DFT results

Q: What does r2SCAN+rVV10 give for PdCsPSe$_{4}$ in I4/mcm, No. 140?
A: The calculated density is 3.96 g/cm³, the E$_{hull}$ (compound itself excluded from the hull) is 39 meV/atom and the crystal binding energy relative to isolated atoms is 3.38 eV per atom.

Task: estimate the r2SCAN+D4 result for PtBi$_{2}$Se$_{2}$S$_{3}$ in P-3m1, No. 164.
Answer: calculated density 7.38 g/cm³ and E$_{hull}$ (compound itself excluded from the hull) 53 meV/atom

Q: What does rev-vdW-DF2 give for GaLaOI$_{2}$ in P4/nmm, No. 129?
A: The calculated density is 5.54 g/cm³.

Task: estimate the r2SCAN result for PtY$_{4}$Te$_{3}$ in Pm-3m, No. 221.
Answer: calculated density 6.89 g/cm³, E$_{hull}$ (compound itself excluded from the hull) 190 meV/atom, crystal binding energy relative to isolated atoms 4.99 eV per atom and N(E$_{F}$) 0.71 per eV per atom

Q: What does LDA give for AlGaY in P-6m2, No. 187?
A: The calculated density is 5.31 g/cm³ and the N(E$_{F}$) is 0.37 per eV per atom.

Task: estimate the rev-vdW-DF2 result for SbF$_{3}$ in Ama2, No. 40.
Answer: calculated density 4.57 g/cm³ and E$_{hull}$ (compound itself excluded from the hull) -106 meV/atom
In experiments on it, the density is 4.38 g/cm³ (288 to 298 K).

Q: What does r2SCAN+rVV10 give for Cu$_{3}$Te$_{2}$Se in Cmcm, No. 63?
A: The calculated density is 6.25 g/cm³, the E$_{hull}$ (compound itself excluded from the hull) is 45 meV/atom, the crystal binding energy relative to isolated atoms is 3.42 eV per atom and the N(E$_{F}$) is 0.36 per eV per atom.

Q: What does r2SCAN give for CrMgO$_{4}$ in Cmcm, No. 63?
A: The calculated density is 3.22 g/cm³, the E$_{hull}$ (compound itself excluded from the hull) is -82 meV/atom and the crystal binding energy relative to isolated atoms is 5.04 eV per atom.

Task: estimate the r2SCAN+rVV10 result for Ba$_{2}$NI in R3m, No. 160.
Answer: calculated density 5.57 g/cm³, E$_{hull}$ (compound itself excluded from the hull) -27 meV/atom and crystal binding energy relative to isolated atoms 3.99 eV per atom

Task: estimate the r2SCAN+rVV10 result for MgNaAs in P4/nmm, No. 129.
Answer: calculated density 2.99 g/cm³, E$_{hull}$ (compound itself excluded from the hull) -96 meV/atom and crystal binding energy relative to isolated atoms 2.79 eV per atom

Q: What does r2SCAN give for rhombohedral NaAsF6 in R-3?
A: The calculated density is 3.21 g/cm³.

Q: What does r2SCAN+rVV10 give for Bi$_{2}$Tl$_{2}$Pt in P4bm, No. 100?
A: The calculated density is 12.43 g/cm³, the E$_{hull}$ (compound itself excluded from the hull) is 67 meV/atom, the crystal binding energy relative to isolated atoms is 3.28 eV per atom and the N(E$_{F}$) is 0.42 per eV per atom.

Q: What does PBE give for Pd$_{3}$SrB in Pm-3m, No. 221?
A: The calculated density is 8.21 g/cm³, the E$_{hull}$ (compound itself excluded from the hull) is 94 meV/atom, the crystal binding energy relative to isolated atoms is 4.25 eV per atom and the N(E$_{F}$) is 0.85 per eV per atom.

Task: estimate the r2SCAN result for CdTeO3 in Pnma.
Answer: calculated density 6.68 g/cm³, E$_{hull}$ (compound itself excluded from the hull) 16 meV/atom and crystal binding energy relative to isolated atoms 3.60 eV per atom
When CdTeO3 (cubic) is measured, the density is 5.99 g/cm³.

Task: estimate the r2SCAN+rVV10 result for ZnLi$_{6}$Te$_{4}$ in P6$_{3}$mc, No. 186.
Answer: calculated density 4.00 g/cm³ and crystal binding energy relative to isolated atoms 2.95 eV per atom

Q: What does r2SCAN give for LiHg2GaS4 in I-42m?
A: The calculated density is 5.49 g/cm³, the E$_{hull}$ (compound itself excluded from the hull) is 20 meV/atom and the crystal binding energy relative to isolated atoms is 2.84 eV per atom.

Q: What does r2SCAN give for OsMg$_{2}$H$_{6}$ in Fm-3m, No. 225?
A: The calculated density is 5.55 g/cm³, the E$_{hull}$ (compound itself excluded from the hull) is -122 meV/atom and the crystal binding energy relative to isolated atoms is 3.24 eV per atom.

Q: What does r2SCAN give for LiNiSb in R-3m?
A: The calculated density is 6.09 g/cm³, the crystal binding energy relative to isolated atoms is 3.34 eV per atom and the N(E$_{F}$) is 0.412 per eV per atom.

Q: What does r2SCAN+D4 give for CuAuH2S2 in P2/c?
A: The calculated density is 5.48 g/cm³ and the E$_{hull}$ (compound itself excluded from the hull) is 59 meV/atom.

Q: What does r2SCAN+rVV10 give for NbNaOF$_{4}$ in Cc, No. 9?
A: The calculated density is 3.36 g/cm³, the E$_{hull}$ (compound itself excluded from the hull) is -4 meV/atom and the crystal binding energy relative to isolated atoms is 5.31 eV per atom.

Task: estimate the PBEsol result for LaCaH$_{5}$ in R3m, No. 160.
Answer: calculated density 3.73 g/cm³

Q: What does r2SCAN+rVV10 give for SnMgBa in P4/nmm, No. 129?
A: The calculated density is 4.74 g/cm³, the E$_{hull}$ (compound itself excluded from the hull) is -85 meV/atom, the crystal binding energy relative to isolated atoms is 3.22 eV per atom and the N(E$_{F}$) is 0.09 per eV per atom.

Q: What does r2SCAN give for SnNa$_{2}$I$_{4}$ in Fmmm, No. 69?
A: The calculated density is 4.15 g/cm³, the E$_{hull}$ (compound itself excluded from the hull) is 7 meV/atom and the crystal binding energy relative to isolated atoms is 2.56 eV per atom.

Q: What does r2SCAN give for AlRhO3 in P63/mmc?
A: The calculated density is 5.98 g/cm³, the E$_{hull}$ (compound itself excluded from the hull) is 20 meV/atom and the crystal binding energy relative to isolated atoms is 5.59 eV per atom.

Q: What does r2SCAN+rVV10 give for SnClF in P2$_{1}$/m, No. 11?
A: The calculated density is 4.24 g/cm³ and the crystal binding energy relative to isolated atoms is 3.72 eV per atom.

Task: estimate the r2SCAN+rVV10 result for BaTaS3 in P63/mmc.
Answer: calculated density 5.94 g/cm³, crystal binding energy relative to isolated atoms 5.74 eV per atom and N(E$_{F}$) 0.22 per eV per atom
In experiments on BaTaS3 (P63/mmc), the density is 5.8 g/cm³ (hexagonal, BaVS3 type).

Q: What does r2SCAN+rVV10 give for K2CaSnTe4 in I-42m?
A: The calculated density is 4.41 g/cm³, the E$_{hull}$ (compound itself excluded from the hull) is 31 meV/atom and the crystal binding energy relative to isolated atoms is 3.26 eV per atom.

Q: What does r2SCAN+rVV10 give for Cs2CrSnBr6 in P4/mmm?
A: The calculated density is 4.50 g/cm³, the E$_{hull}$ (compound itself excluded from the hull) is 42 meV/atom and the crystal binding energy relative to isolated atoms is 3.16 eV per atom.

Q: What does r2SCAN+rVV10 give for PbTlAs in P-3m1, No. 164?
A: The calculated density is 9.15 g/cm³, the E$_{hull}$ (compound itself excluded from the hull) is 8 meV/atom, the crystal binding energy relative to isolated atoms is 2.90 eV per atom and the N(E$_{F}$) is 0.24 per eV per atom.

Q: What does r2SCAN give for AuLaOTe in P4/nmm, No. 129?
A: The calculated density is 9.01 g/cm³, the E$_{hull}$ (compound itself excluded from the hull) is 105 meV/atom and the crystal binding energy relative to isolated atoms is 5.10 eV per atom.

Q: What does PBEsol give for Th$_{3}$GeC$_{2}$ in P6$_{3}$/mmc, No. 194?
A: The calculated density is 10.22 g/cm³ and the N(E$_{F}$) is 0.56 per eV per atom.

Task: estimate the r2SCAN result for BeRb$_{2}$SiO$_{4}$ in Cmc2$_{1}$, No. 36.
Answer: calculated density 3.83 g/cm³, E$_{hull}$ (compound itself excluded from the hull) -14 meV/atom and crystal binding energy relative to isolated atoms 5.30 eV per atom